Computed values

We ran HISS on an As dangling bond (backed by two Ga) near the interface of Al2O3 on As-terminated GaAs(001) (0.7 Å into the GaAs from interface 1, the upper As-terminated (001) face of GaAs against Al2O3, total charge +1, reaction: As-H + H in a bond of the channel → bare As + H2) (remark: one path at one site in one model; the bonds that change differ from those named; an end point may not be fully relaxed; more than one step, with one saddle converged; not checked against measurements) and found that its energy of the transition state measured from the separated neutral dangling bond, H2 gas molecule and hole at the top of the GaAs valence band is 0.50 eV.